Computed values

We ran r2SCAN+rVV10 on wurtzite MgSe [P63mc] (-1.5% biaxial strain in the (10-10) plane) and found that its volume is 26 Å³/atom.